Calculated properties

Compound  Space group  Case  Theory  Calculated E<sub>g</sub> [eV]
ordered Hf<sub>1.5</sub>Ti<sub>0.5</sub>V<sub>3</sub>Mo<sub>2</sub>  Cm, no. 8  -  HSE06 hybrid DFT  0.00
intermetallic Rh<sub>4</sub>Ni  I4/mmm, no. 139  (101) slab, 7.9 Å film  HSE06 hybrid DFT  0.00
intermetallic NbNi  P4/mmm, no. 123  (110) slab, 5.7 Å film  HSE06 hybrid DFT  0.00
beryllium mercury sulfide (BeHgS<sub>2</sub>)  Pmn2<sub>1</sub>, no. 31  -  HSE06 hybrid DFT  2.03